Simulation summary

Ru2Al3 intermetallic (space group I4/mmm), point defect Cu_Al, the 2a Al site / r²SCAN (remark: not checked against measurements) / defect formation energy relative to the lowest-energy Cu site at the Ru-rich limit where a native defect becomes spontaneous 0.42 eV / defect formation energy relative to the lowest-energy Cu site at the Al-rich limit where a native defect becomes spontaneous 2.54 eV / relative formation energy of Cu (most stable site = 0) at chemical potentials midway between the two limits 0.76 eV